Computed values

Crystal	Case	Functional	Remark	Reverse barrier (from the adsorbed products) [eV]
hydroxylated m-HfO2(-111) slab carrying 2.3 terminal OH and 2.3 bridging OH groups per square nanometre	reaction O-Mg(C5H5)* + H2O → O-Mg(OH)* + CpH (co-reactant's ligand exchange; following O-H* + MgCp2 → O-Mg(C5H5)* + CpH; the grafted Mg is bonded to two O and one OH of the surface), lateral cell size 1.31 nm²	r2SCAN+rVV10	this method missed its lab check on barriers; a higher saddle may lie on the way; the barrier may be largely the molecule's release from another site; the saddle covers only a later part of the step; the saddle covers only part of the step	0.53